At the optB86b-vdW level, Br₆Cd₆Cl₁₁Cs₆S (C2/m, #12) shows a maximum atom-resolved spin moment of 0.482 μ_B. At the PET-OMat-S (machine-learned potential) level, zinc replacing platinum in Ag₃Pt (Pm3̄m, #221) (on 1 of 8 sublattice sites) shows a ΔE_sub of -0.23 eV. According to PBEsol, rock-salt NpS has a lattice parameter a of 5.414 angstrom. As measured, NpS (Fm-3m) has a = 5.532 Å (NaCl type). At the r2SCAN level, Li₂Os₂PbSnV₂ (P4̄m2, #115) shows a volume of 15.1 Å³ per atom. At the MACE-MPA-0 (machine-learned potential) level, a neutral Al vacancy (12-fold site) in UFe4Al8 (C2/m) (26-atom cell, from the pure elements) shows a formation enthalpy of 2.18 eV. According to SCAN+rVV10, the (100) surface of AgCu₂Mg (I4/mmm, #139) (7.7 Å thick film) (remark: doubtful) has a density of states within about 0.2 eV of the Fermi energy of 0.296 states/eV per atom. At the HISS level, the (001) surface of Si₁₀VW₄ (Fmmm, #69) (11.3 Å thick film) shows a density of states within about 0.2 eV of the Fermi energy of 0.310 states/eV per atom. At the LDA level, a neutral tin antisite on the germanium site (next to 1 Ge and 3 Sn) in ordered Sn₀.₄₃₇₅Ge₀.₃₁₂₅Si₀.₂₅ (P1, #1) (32-atom simulation cell, with respect to the elemental phases) (remark: doubtful: it includes the strain energy of another functional's geometry) shows a formation enthalpy of 0.08 eV. According to r2SCAN+D3(BJ), the (100) surface of RuNbO4 (P-421m) (4.8 Å film) has a surface formation energy of 1.69 J/m^2. According to MS1, a neutral titanium antisite on the tungsten site (site 1 of 3) in Ta₆TiW₅ (Immm, #71) (24-atom simulation cell, with respect to the elemental phases) (remark: doubtful: it includes the strain energy of another functional's geometry) has a formation enthalpy of 0.35 eV. According to HISS, ordered Mg₀.₂₅Cd₀.₂₅Zn₀.₅Te (R3m, #160) has a computed widest DOS gap near the Fermi level EF of 2.174 eV and a computed energy gap between occupied and unoccupied states of 2.174 eV. At the PET-OMat-S (machine-learned potential) level, CoGe₄Pt (R3̄m, #166) shows a volume of 16.8 Å³ per atom. According to HSE06, the (112̄0) surface of ordered Ba₀.₅Ca₀.₅AuAs (P3̄m1, #164) (8.9 Å thick film) has a VBM depth below vacuum of 3.40 eV. According to HSE06, Fe₄MnNi₄Pd (P4mm, #99) (remark: doubtful: it relaxed to a cell whose proportions differ from the given one's by over 8%) has a density of states within about 0.4 eV of the Fermi energy of 0.295 states/eV per atom, a spin polarisation near the Fermi level of -26.22 % and a maximum atom-resolved spin moment of 4.249 μ_B. According to SOGGA, tin replacing indium in InLaSc (P4/nmm, #129) (on 1 of 8 sublattice sites) (remark: doubtful: it includes the strain energy of another functional's geometry) has a ΔE_sub of -1.01 eV. According to HSE12, the (001) surface of FeSSe (P2₁3, #198) (5.5 Å thick film) has a computed band-gap energy of 3.34 eV.